Calculated properties

1. NH<sub>2</sub>/NH-terminated β-Si<sub>3</sub>N<sub>4</sub>(0001) (6.0 NH<sub>2</sub> nm⁻², 6.0 NH nm⁻²), reaction N-SiH2(NHtBu)* + NH3 → N-SiH2(NH2)* + tBuNH2 (co-reactant's ligand exchange; following N-H* + SiH2(NHtBu)2 → N-SiH2(NHtBu)* + tBuNH2; the grafted Si is bonded to one NH of the surface), surface supercell of 1.50 nm²: rev-vdW-DF2//r2SCAN+rVV10 (remark: not checked against measurements) adsorption energy prior to reaction, negative for binding -0.35 eV, reaction energy with both reactants and products at infinite separation 0.08 eV, energy of the adsorbed products relative to the separated reactants, before desorption -0.43 eV, energy of desorption of the gaseous product 0.52 eV
2. AlN(0001), with three F for every four top Al atoms, etch step *AlF2 + HCl(g) → *AlF2-Cl + H (on 1 N) (HCl splitting its H-Cl bond), 1.00 nm² cell: ωB97M-V//r2SCAN+rVV10 (remark: not checked against measurements; the polar slab has an unscreened field) pre-reaction adsorption energy, negative for a bound state -1.10 eV
3. 2×1-reconstructed Si(001), otherwise H-terminated, reaction SiH3CH3(g) → SiH3* + CH3* (dissociative adsorption) at the two atoms of one dimer (bare Si and bare Si), surface supercell of 2.36 nm²: r2SCAN+rVV10 (remark: not checked against measurements) adsorption energy prior to reaction, negative for binding -0.48 eV, reaction energy with the separated reactants as the zero of energy, to the product -2.37 eV
4. amorphous SiO2 with 4.1 OH per nm², etch step (*O)SiF3 + SF4(g) → *OSF3 + SiF4(g) (SF4 breaking the last Si-O back bond; once the site has reacted with 2 HF), at the Si that starts bonded to F at 1.56, F at 1.57, F at 1.57 and O at 1.60 Å, whose 1.60 Å bond breaks, 1.45 nm² cell: HSE06-D3(BJ)//r2SCAN+rVV10 (remark: not checked against measurements; one patch of a glass that a learned potential made; one site of one small amorphous model; the surface is metastable, as it has a lower form) pre-reaction adsorption energy (negative = favorable) -0.42 eV, E<sub>rxn</sub> (non-interacting products minus non-interacting reactants) 0.37 eV, energy of the separated products relative to the separated reactants for the best site found -0.38 eV, reaction energy before product desorption (relative to isolated reactants) -0.01 eV
5. otherwise H-covered 4H-SiC(11-20), reaction N2(g) → N2* (addition to dangling bonds; one N atom bonds to each site) at two top atoms that surface each other across a trough (bare Si and bare C), 1.07 nm² cell: r2SCAN+rVV10 (remark: not checked against measurements; one of the step's bonds has already formed) adsorption energy prior to reaction, negative for binding -0.60 eV
6. H-covered Si(001)-2×1, reaction GeH2(g) + H* → GeH3* (insertion in a surface bond) at a surface Ge atom next to Ge, 2.36 nm² cell: rev-vdW-DF2//r2SCAN+rVV10 (remark: not checked against measurements) adsorption energy prior to reaction, negative for binding -0.99 eV, reaction energy with the separated reactants as the zero of energy, to the product -2.12 eV
7. (110) CuCl surface, ligand transfer Cl* + Hacac → acac* + HCl, which hands acac to a top Cu atom (originally bonded to 3 Cl), cell area 1.60 nm²: RPBE//r2SCAN+rVV10 (remark: not checked against measurements; the whole slab distorted, so it may not be the real surface) pre-reaction adsorption energy, negative for a bound state 0.34 eV, ΔE from separated reactants to adsorbed products, prior to desorption 1.63 eV, overall reaction energy for the lowest-energy surface structure found, separated reactants to separated products 1.52 eV
8. H-covered InP(001)-2×2, reaction Zn(C2H5)2(g) + H* → ZnC2H5* + C2H6(g) (exchange with a surface group; the molecule's C atom bonds to the surface group's H atom, and the rest of the molecule stays on the surface) at a surface P atom, one hydrogen atom per dimer, 1.39 nm² surface cell: rev-vdW-DF2//r2SCAN+rVV10 (remark: not checked against measurements) adsorption energy prior to reaction, negative for binding -0.62 eV, reaction energy with both reactants and products at infinite separation -1.25 eV, energy of the adsorbed products relative to the separated reactants, before desorption -1.49 eV, energy of desorption of the gaseous product 0.24 eV
9. germanium (100)-(2×1) surface passivated with one SH and one H per dimer, SH groups in a line on one side of the dimer row, reaction S-H* + MoO2Cl2 → S-MoO2Cl* + HCl (first ligand exchange), surface supercell of 1.28 nm²: RPBE//r2SCAN+rVV10 (remark: not checked against measurements) adsorption energy prior to reaction, negative for binding 0.51 eV, reaction energy with both reactants and products at infinite separation 0.53 eV, overall reaction energy at the best site found, separated reactants to separated products 0.79 eV, energy of the adsorbed products relative to the separated reactants, before desorption 0.89 eV, energy of desorption of the gaseous product -0.37 eV
10. hydroxylated monoclinic-phase HfO<sub>2</sub> (-111), OH site density 2.3 per nm² terminal plus 2.3 per nm² bridging, reaction O-H* + TaCl5 → O-TaCl4* + HCl (first ligand exchange), surface supercell of 1.31 nm²: r2SCAN+rVV10 (remark: not checked against measurements; other bonds change too) adsorption energy prior to reaction, negative for binding -3.07 eV, reaction energy with both reactants and products at infinite separation -1.26 eV, energy of the adsorbed products relative to the separated reactants, before desorption -1.94 eV, energy of desorption of the gaseous product 0.68 eV
11. fluorinated C-type (bixbyite) In<sub>2</sub>O<sub>3</sub>(111) with 3.4 μ-F per nm², etch step HF(g) → F (on 1 In) + H (on 1 O) (HF splitting its H-F bond, starting over In and O), in-plane cell area of 1.78 nm²: RPBE//r2SCAN+rVV10 (remark: not checked against measurements) pre-reaction adsorption energy (negative = favorable) -0.55 eV, product energy minus the sum of the isolated reactant energies -0.57 eV
12. amorphous Al<sub>2</sub>O<sub>3</sub> (7.2 OH/nm²), etch step HF(g) → F (on 1 Al) + H (on 1 O) (HF splitting its H-F bond, starting over Al and O), cell area 1.11 nm²: rev-vdW-DF2//r2SCAN+rVV10 (remark: not checked against measurements; one patch of a glass that a learned potential made; the surface is metastable, as it has a lower form) pre-reaction adsorption energy, negative for a bound state -0.90 eV, reaction energy with the separated reactants as the zero of energy -0.93 eV, energy change for the same dissociation on going from isolated reactants to the most stable product identified (whose bonding need not match the equation) -1.24 eV